First-principles data

| compound | space group | case | functional | remark | result | lab value |
|---|---|---|---|---|---|---|
| GeO | Pca21 | - | SevenNet-0 (machine-learned potential) | doubtful: it includes the strain energy of another functional's geometry | E_form -1.26 eV atom⁻¹ | GeO (phase not stated): formation enthalpy -261.9 kJ/mol (298 K) |
| PdCaBa3 | R-3m | La_Ca, 1 out of 7 | vdW-DF | doubtful: it includes the strain energy of another functional's geometry | substitution energy 0.73 eV | - |